Computed values

Within r2SCAN+rVV10, HfSe$_2$S (P$\bar{1}$, No. 2) is found to have a density of 6.86 g/cm³ and a cohesive energy of 5.06 eV/atom. As measured, Ti2CS (P63/mmc) has a density of 4.62 g/cm³ (theoretical density from lattice parameters). Ti$_2$CS (P6$_3$/mmc, No. 194) was studied in DFT-r2SCAN, where its density equals 4.66 g/cm³, its energy above competing phases equals -55 meV/atom, its cohesive energy equals 6.41 eV/atom and its states at Fermi level equals 0.24 per eV per atom. In the lab, VS (phase not stated) shows a density of 4.89 g/cm³ (specific gravity). MnP-type vanadium monosulfide (no spin) was studied in DFT-r2SCAN, where its density equals 5.10 g/cm³, its cohesive energy equals 4.85 eV/atom and its states at Fermi level equals 0.896 per eV per atom. Sb$_3$Te$_2$ (R$\bar{3}$m, No. 166) was studied in DFT-r2SCAN, where its density equals 6.43 g/cm³, its energy above competing phases equals 43 meV/atom, its cohesive energy equals 2.48 eV/atom and its states at Fermi level equals 0.50 per eV per atom. CaFeO2 (P-421m) was studied in r2SCAN+U, where its density equals 4.15 g/cm³ and its energy above competing phases equals 35 meV/atom. strontium lead oxide (Sr$_2$Pb$_3$O$_8$) (C2/m, No. 12) was studied in DFT-r2SCAN, where its density equals 7.20 g/cm³, its energy above competing phases equals -2 meV/atom and its cohesive energy equals 4.39 eV/atom. Within DFT-r2SCAN, intermetallic Pu$_2$Ga$_3$Al (P6$_3$/mmc, No. 194) is found to have a density of 10.28 g/cm³, an energy above competing phases of -3 meV/atom, a cohesive energy of 3.63 eV/atom and a states at Fermi level of 0.69 per eV per atom. LiV(HPO4)(PO4) (Pc) was studied in r2SCAN+U, where its density equals 3.06 g/cm³ and its energy above competing phases equals 21 meV/atom. intermetallic MnCo$_7$ (I4/mmm, No. 139) was studied in DFT-r2SCAN, where its density equals 8.62 g/cm³, its energy above competing phases equals 3 meV/atom, its cohesive energy equals 4.60 eV/atom and its states at Fermi level equals 0.73 per eV per atom. chalcopyrite magnesium silicon arsenide was studied in r2SCAN+rVV10, where its density equals 3.62 g/cm³, its energy above competing phases equals -21 meV/atom and its cohesive energy equals 3.60 eV/atom. Within DFT-r2SCAN, iron cobalt boride (FeCoB$_2$) (P2$_1$/m, No. 11) is found to have a density of 7.24 g/cm³, an energy above competing phases of 39 meV/atom and a states at Fermi level of 0.46 per eV per atom. Within DFT-r2SCAN, TbNi6Ge4 (R-3m, No. 166) is found to have a density of 9.11 g/cm³, an energy above competing phases of 140 meV/atom and a states at Fermi level of 0.74 per eV per atom. As measured, ZnGa2O4 (Fd-3m) has a density of 6.1544 g/cm³. Within DFT-PBEsol, spinel zinc gallate is found to have a density of 6.16 g/cm³ and an energy above competing phases of -60 meV/atom. Within DFT-r2SCAN, titanium tantalum carbide (TiTa$_5$C$_4$) (C2/m, No. 12) is found to have a density of 13.15 g/cm³, an energy above competing phases of 77 meV/atom, a cohesive energy of 8.20 eV/atom and a states at Fermi level of 0.30 per eV per atom. Experiment gives NbAs (tetragonal, I41md) a density of 7.93 g/cm³. Within DFT-r2SCAN, niobium arsenide (Pnma, No. 62) is found to have a density of 7.71 g/cm³, an energy above competing phases of 69 meV/atom, a cohesive energy of 5.37 eV/atom and a states at Fermi level of 0.36 per eV per atom. Within r2SCAN+rVV10, barium zirconium oxide (Ba$_3$Zr$_2$O$_7$) (I4/mmm, No. 139) is found to have a density of 6.14 g/cm³, an energy above competing phases of -1 meV/atom and a cohesive energy of 6.76 eV/atom. Within DFT-r2SCAN, zirconium beryllium boride (Zr$_3$Be$_2$B$_4$) (P$\bar{6}$2m, No. 189) is found to have a density of 5.50 g/cm³, an energy above competing phases of 0 meV/atom, a cohesive energy of 6.29 eV/atom and a states at Fermi level of 0.25 per eV per atom. Within DFT-r2SCAN, intermetallic HfPd$_{15}$Pb$_4$ (P4/mmm, No. 123) is found to have a density of 12.98 g/cm³, an energy above competing phases of 0 meV/atom, a cohesive energy of 4.39 eV/atom and a states at Fermi level of 0.17 per eV per atom. germanium ditelluride (I$\bar{4}$2d, No. 122) was studied in r2SCAN+rVV10, where its density equals 5.34 g/cm³, its energy above competing phases equals 24 meV/atom and its cohesive energy equals 3.02 eV/atom. Within DFT-r2SCAN, Cu$_2$Ga$_2$TeS$_3$ (C2, No. 5) is found to have a density of 4.95 g/cm³, an energy above competing phases of 42 meV/atom and a cohesive energy of 3.64 eV/atom. thallium beryllium chloride (Tl$_2$BeCl$_4$) (Pnma, No. 62) was studied in r2SCAN+rVV10, where its density equals 5.20 g/cm³, its energy above competing phases equals -13 meV/atom and its cohesive energy equals 3.44 eV/atom. magnesium rhodium germanide (Mg$_2$RhGe) (P6$_3$/mmc, No. 194) was studied in DFT-r2SCAN, where its density equals 5.38 g/cm³, its energy above competing phases equals -8 meV/atom, its cohesive energy equals 3.71 eV/atom and its states at Fermi level equals 0.23 per eV per atom. Within DFT-r2SCAN, intermetallic Zr$_2$Ir (I4/mcm, No. 140) is found to have a density of 10.19 g/cm³, an energy above competing phases of 33 meV/atom, a cohesive energy of 6.90 eV/atom and a states at Fermi level of 0.97 per eV per atom. Within r2SCAN+U, calcium titanium fluoride (CaTiF$_5$) (C2/c, No. 15) is found to have a density of 2.90 g/cm³ and an energy above competing phases of 0 meV/atom.